{"compound": "Mg2Zn2S3Se", "space_group": "P3m1", "system": "+2.4% biaxial strain in the (10-10) plane", "method": "MACE-MPA-0 (machine-learned potential)", "E_strain [meV per atom]": 7.795, "average in-plane normal stress (+ tensile, − compressive) [GPa]": 2.255}
{"compound": "orthorhombic Ni2GeSi", "space_group": "Pmc21, #26", "system": "(001) biaxial strain, ε = +2.4%", "method": "MACE-MPA-0 (machine-learned potential)", "E_strain [meV per atom]": 8.024, "average in-plane normal stress (+ tensile, − compressive) [GPa]": 4.030}
{"compound": "trigonal In4Te2SeS", "space_group": "P3m1, #156", "system": "+1% axial strain in the [11-20] direction", "method": "PBE+D3", "E_strain [meV per atom]": 0.421, "uniaxial tensile stress (negative in compression) [GPa]": 0.436}
{"compound": "molybdenum disulfide (MoS2)", "system": "atomically thin sheet, uniaxially strained by +1.5% along a shortest lattice vector", "method": "PW91", "E_strain [meV per atom]": 2.433, "uniaxial stress as force per unit width (positive for tension) [N/m]": 1.714}
{"compound": "Fe3Co4PtPd4", "space_group": "Pmm2", "system": "-2.25% biaxial strain in the (010) plane, other dimensions held", "method": "DFT-PBEsol", "remark": "doubtful", "E_strain [meV per atom]": 20.56}
{"compound": "monoclinic TaNbAsP", "space_group": "Cm, #8", "system": "-1.2% axial strain in the [010] direction", "method": "SevenNet-l3i5 (machine-learned potential)", "E_strain [meV per atom]": 1.493, "uniaxial tensile stress (negative in compression) [GPa]": -2.337}
{"compound": "Ce2SnPbO6", "space_group": "R3", "system": "+1% biaxial strain in the (0001) plane", "method": "PET-OMat-S (machine-learned potential)", "remark": "doubtful", "E_strain [meV per atom]": 1.555, "average in-plane normal stress (+ tensile, − compressive) [GPa]": 1.443}
{"compound": "tetragonal MnFe2Ni9", "space_group": "P4/mmm, #123", "system": "(001) biaxial strain, ε = -1%", "method": "MACE-MPA-0 (machine-learned potential)", "E_strain [meV per atom]": 2.093, "average in-plane normal stress (+ tensile, − compressive) [GPa]": -3.064}